Calculated properties

TiRu2 intermetallic (Cmmm) was studied in PBEsol, where its density equals 9.852 g/cm^3, its mean NN distance equals 2.624 Å, its cell length a equals 3.872 Å, its cell length b equals 11.84 Å, its c-axis length equals 3.678 Å and its Ru–neighbour distance averaged over the 12 closest atoms equals 2.702 Å. Within PBEsol, La2Co2NiPt intermetallic (Pmma) ((1,1) superlattice) is found to have a density of 9.308 g/cm^3, a mean NN distance of 2.537 Å, a cell length a of 4.027 Å, a cell length b of 8.095 Å, a c-axis length of 7.108 Å and a Ni–neighbour distance averaged over the 3 closest atoms of 2.394 Å. Ta2Nb2Mn3Fe intermetallic (Pmm2) ((4,4) superlattice) was studied in PBEsol, where its density equals 11.52 g/cm^3, its mean NN distance equals 2.611 Å, its cell length a equals 3.028 Å, its cell length b equals 4.280 Å, its c-axis length equals 17.08 Å and its Nb–neighbour distance averaged over the 8 closest atoms equals 2.621 Å. Within HSE06, BaSr2TeSeS (P1) (1 + 1 superlattice) is found to have a density of 4.504 g/cm^3, a mean NN distance of 3.113 Å, a cell length a of 7.906 Å, a cell length b of 7.932 Å, a c-axis length of 7.936 Å and a S–neighbour distance averaged over the 6 closest atoms of 3.162 Å. Within r2SCAN, InGaAs2 (indium gallium arsenide) (P3m1) ((1,1) superlattice) is found to have a density of 5.421 g/cm^3, a mean NN distance of 2.506 Å, a cell length a of 4.151 Å, a c-axis length of 6.864 Å, an In–neighbour distance averaged over the 4 closest atoms of 2.605 Å and a Ga–neighbour distance averaged over the 4 closest atoms of 2.503 Å. Sc4Hf2TlIn intermetallic (P4/mmm) ((3,3) superlattice) was studied in r2SCAN, where its density equals 7.755 g/cm^3, its mean NN distance equals 3.128 Å, its cell length a equals 3.308 Å, its c-axis length equals 50.26 Å, its In–neighbour distance averaged over the 12 closest atoms equals 3.175 Å and its Tl–neighbour distance averaged over the 12 closest atoms equals 3.186 Å. Within PBEsol, TiAlRu (Pmmm) (1 + 1 superlattice) is found to have a density of 6.841 g/cm^3, a mean NN distance of 2.615 Å, a cell length a of 3.131 Å, a cell length b of 4.272 Å, a c-axis length of 12.77 Å and an Al–neighbour distance averaged over the 12 closest atoms of 2.772 Å. Within r2SCAN, Sc2AsS (R-3m) is found to have a density of 4.272 g/cm^3, a mean NN distance of 2.672 Å, a cell length a of 3.786 Å, a c-axis length of 18.50 Å and an As–neighbour distance averaged over the 6 closest atoms of 2.680 Å. Sc2Ir4SnGe (scandium iridium tin germanide) (P4/mmm) ((1,1) superlattice) was studied in r2SCAN, where its density equals 13.77 g/cm^3, its mean NN distance equals 2.734 Å, its cell length a equals 4.222 Å, its c-axis length equals 7.106 Å, its Sn–neighbour distance averaged over the 12 closest atoms equals 2.869 Å and its Ge–neighbour distance averaged over the 12 closest atoms equals 2.800 Å. Ag2SnAsS4 (P1) was studied in r2SCAN, where its density equals 5.279 g/cm^3, its mean NN distance equals 2.428 Å, its cell length a equals 4.036 Å, its cell length b equals 6.525 Å, its c-axis length equals 6.730 Å and its S–neighbour distance averaged over the 6 closest atoms equals 2.799 Å. Within r2SCAN, CdTiAlGa intermetallic (Pmm2) ((2,2) superlattice) is found to have a density of 6.388 g/cm^3, a mean NN distance of 2.839 Å, a cell length a of 3.961 Å, a cell length b of 4.105 Å, a c-axis length of 8.217 Å and a Ga–neighbour distance averaged over the 12 closest atoms of 2.873 Å. Within r2SCAN, Ba3SrCa4Sn2Si2 (P1) (2 + 2 superlattice) is found to have a density of 3.783 g/cm^3, a mean NN distance of 3.237 Å, a cell length a of 8.614 Å, a cell length b of 9.399 Å, a c-axis length of 10.34 Å and a Sn–neighbour distance averaged over the 9 closest atoms of 3.496 Å. Y8ON (P-1) ((2,2) superlattice) was studied in r2SCAN, where its density equals 4.168 g/cm^3, its mean NN distance equals 2.190 Å, its cell length a equals 5.362 Å, its cell length b equals 6.431 Å, its c-axis length equals 18.95 Å and its O–neighbour distance averaged over the 4 closest atoms equals 2.195 Å. Within r2SCAN, MoCr5Al2 intermetallic (P-4m2) is found to have a density of 6.846 g/cm^3, a mean NN distance of 2.352 Å, a cell length a of 4.621 Å, a c-axis length of 4.655 Å and an Al–neighbour distance averaged over the 12 closest atoms of 2.591 Å. Within r2SCAN, WRh2Ni (I4/mmm) is found to have a density of 13.85 g/cm^3, a mean NN distance of 2.652 Å, a cell length a of 3.823 Å, a c-axis length of 7.353 Å and a Ni–neighbour distance averaged over the 12 closest atoms of 2.669 Å. Within r2SCAN, Ti6SnPb (F4132) (2 + 2 superlattice) is found to have a density of 7.017 g/cm^3, a mean NN distance of 2.707 Å, a cell length a of 10.51 Å, a Sn–neighbour distance averaged over the 12 closest atoms of 2.884 Å and a Pb–neighbour distance averaged over the 12 closest atoms of 2.992 Å.